perovskite BaTiO3 with 1 La for Ba and 1 Sc for Ti in 8 formula units (one quasi-random cell, stress-free, space group R3m, pseudocubic axes a ≤ b ≤ c) was studied in r2SCAN+rVV10 (remark: this method missed its lab check; the cell is polar, so this may be a frozen ferroelectric's response), where its soft-mode frequency along a equals 77 cm-1, its soft-mode frequency along b equals 77 cm-1, its soft-mode frequency along c equals 77 cm-1, its soft-mode share of the ionic permittivity along a equals 0.12, its soft-mode share of the ionic permittivity along b equals 0.12 and its soft-mode share of the ionic permittivity along c equals 0.12.
an anatase-type TiO2–GeO2 superlattice with (001) stacking (period of 2 + 1 cation planes, relaxed to zero stress, C2/c symmetry, axes a ≤ b referred to the ideal anatase cell) was studied in PBEsol (remark: the same calculation in r2SCAN+rVV10 missed its lab check), where its soft-mode frequency along a equals 280 cm-1, its soft-mode frequency along b equals 280 cm-1, its soft-mode frequency along c equals 426 cm-1, its soft-mode share of the ionic permittivity along a equals 0.13, its soft-mode share of the ionic permittivity along b equals 0.13 and its soft-mode share of the ionic permittivity along c equals 0.94.
an anatase TiO2 supercell of 16 formula units with 2 Y and 1 W substituting for Ti (most stable configuration found, fully relaxed cell, P1 symmetry, ideal anatase axes with a ≤ b) was studied in r2SCAN+rVV10 (remark: this method missed its lab check; the cell is polar, so this may be a frozen ferroelectric's response), where its soft-mode frequency along a equals 246 cm-1, its soft-mode frequency along b equals 246 cm-1, its soft-mode frequency along c equals 304 cm-1, its soft-mode share of the ionic permittivity along a equals 0.16, its soft-mode share of the ionic permittivity along b equals 0.23 and its soft-mode share of the ionic permittivity along c equals 0.10.
an anatase-type TiO2–ZrO2 superlattice with (001) stacking (5 and 1 cation planes alternating, σ = 0, space group C2221, ideal anatase-cell axes, a ≤ b) was studied in LDA (remark: the same calculation in r2SCAN+rVV10 missed its lab check; functionals disagree on whether it's polar), where its soft-mode frequency along a equals 52 cm-1, its soft-mode frequency along b equals 52 cm-1, its soft-mode frequency along c equals 355 cm-1, its soft-mode share of the ionic permittivity along a equals 0.15, its soft-mode share of the ionic permittivity along b equals 0.15 and its soft-mode share of the ionic permittivity along c equals 0.61.
(Al, Ta) co-doped BaZrO3 perovskite (1 Al and 1 Ta on Zr sites per 8 f.u.) (lowest arrangement found, stress-free, space group Pm-3m, pseudocubic axes a ≤ b ≤ c) was studied in PBEsol (remark: the same calculation in r2SCAN+rVV10 missed its lab check; its symmetry isn't settled), where its soft-mode frequency along a equals 106 cm-1, its soft-mode frequency along b equals 106 cm-1, its soft-mode frequency along c equals 106 cm-1, its soft-mode share of the ionic permittivity along a equals 0.68, its soft-mode share of the ionic permittivity along b equals 0.68 and its soft-mode share of the ionic permittivity along c equals 0.68.
NaTaO3 (perovskite) ((110) thin film at a biaxial misfit strain of -2%, Pnma symmetry, a ≤ b in pseudocubic notation) was studied in r2SCAN+rVV10 (remark: this method missed its lab check; its force constants are noisier than usual; r2SCAN+rVV10 missed a lab check of how strain shifts anatase's soft mode; the soft mode is very sensitive to the pseudopotentials), where its soft-mode frequency along a equals 99 cm-1, its soft-mode frequency along b equals 99 cm-1, its soft-mode frequency along c equals 157 cm-1, its soft-mode share of the ionic permittivity along a equals 0.57, its soft-mode share of the ionic permittivity along b equals 0.57 and its soft-mode share of the ionic permittivity along c equals 0.37.